First-principles data

r²SCAN run on orthorhombic Na2NiTiO4 (space group Pmma) finished: largest atomic moment = 1.59 μB, magnetisation = 0.00 T, lead of parallel spins over the best other order = -60 meV per magnetic atom
PBE run on orthorhombic YbBe2N2 (space group Fddd) finished: calculated band gap = 0.10 eV
r²SCAN run on hexagonal Zr2TiO3 (space group P-62m) finished: density = 6.33 g/cm³, energy above competing phases = 48 meV/atom, cohesive energy = 6.93 eV/atom, states at Fermi level = 0.04 per eV per atom
r²SCAN+rVV10 run on rhombohedral La2I2Br (space group R-3m) finished: density = 5.68 g/cm³, energy above competing phases = 50 meV/atom, cohesive energy = 4.16 eV/atom, states at Fermi level = 0.54 per eV per atom
r²SCAN+rVV10 run on monoclinic K2PtAt6 (space group P21/c) finished: formation energy = -0.71 eV/atom
HSE06 run on Ba2Sn (space group Pnma) finished: calculated band gap = 0.38 eV
r²SCAN run on NaCu3TiSe4 (space group P-43m) finished: net magnetic moment = 0.00 μB/atom
r²SCAN run on U3PtP3 (space group R3m) (remark: the crystal is unstable) finished: energy given off in reacting with ice = 2.33 eV per molecule
r²SCAN run on TiB (space group I41/amd) finished: shear modulus = 201 GPa, Young's modulus = 461 GPa; vs experimental value: TiB (Pnma): Young's modulus 371 GPa
LDA run on cubic LiNdPb6 (space group Fm-3m) finished: volume = 27.1 Å³/atom
r²SCAN run on hexagonal Ti3CoBe2Al3 (space group P-62m) finished: net magnetic moment = 0.00 μB/atom
r²SCAN+rVV10 run on rhombohedral TlCo3TeO8 (space group R-3m) finished: density = 5.59 g/cm³, energy above competing phases = 81 meV/atom, cohesive energy = 4.46 eV/atom
r²SCAN run on tetragonal BaZn4SiAs2 (space group P4/mmm) finished: volume = 20.6 Å³/atom
r²SCAN run on tetragonal Ti3FeCo2 (space group P4/mmm) finished: formation energy = -0.35 eV/atom
r²SCAN run on FeCr3S6 (space group R-3) finished: largest atomic moment = 3.67 μB, magnetisation = 0.27 T, lead of parallel spins over the best other order = -102 meV per magnetic atom
PBE run on GdCd4O(BO3)3 (space group Cm) finished: largest atomic moment = 6.78 μB, magnetisation = 0.00 T, lead of parallel spins over the best other order = -3 meV per magnetic atom
r²SCAN+U run on CrIrO4 (space group Cmmm) finished: density = 8.35 g/cm³, states at Fermi level = 0.361 per eV per atom
r²SCAN+rVV10 run on triclinic Cu2Hg(CN)4 (space group P1) finished: net magnetic moment = 0.00 μB/atom
PBE run on orthorhombic BaLaDyMgSeS4 (space group Cmc21) finished: formation energy = -1.97 eV/atom
r²SCAN run on rhombohedral RbAg4Sb2 (space group R-3m) finished: bulk modulus = 39 GPa
r²SCAN run on tetragonal AgBa2O2Cl2 (space group I4/mmm) finished: formation energy = -2.24 eV/atom
r²SCAN+U run on monoclinic KTiF4 (space group P21/m) finished: volume = 15.5 Å³/atom
r²SCAN+rVV10 run on CuCl2 (space group I41/a) finished: spin polarisation of a current along its best direction = 0.0 %, largest altermagnetic splitting = 0.00 eV, mean altermagnetic splitting = 0.000 eV, lead of the best altermagnetic order over the best other = -9.2 meV per magnetic atom
r²SCAN+rVV10 run on hexagonal Ca3Pu2Pb3 (space group P63/mcm) finished: formation energy = -0.55 eV/atom